compound, symmetry, method, magnetic moment per atom [Bohr magnetons per atom]
Lu3BiMo2O12, "P21/c, no. 14", r2SCAN+U, 0.00
tau-Ta2Co21B6, -, r²SCAN, 0.86
ScGaTi2TaSbO12, "Cm, no. 8", r²SCAN, 0.00
Sc2HfTaOs4, P4/mmm, r²SCAN, 0.00
NaAgIn2S4, "Imma, no. 74", r²SCAN, 0.00
Ga3S4, P-3m1, r²SCAN, 0.00
Lu5In5Te8Se2, "R-3m, no. 166", r²SCAN, 0.00
YRh2Si2, "I4/mmm, no. 139", r²SCAN, 0.00